V2ScYO6 [#164] by MACE-MPA-0 (machine-learned potential) → bulk modulus 160 GPa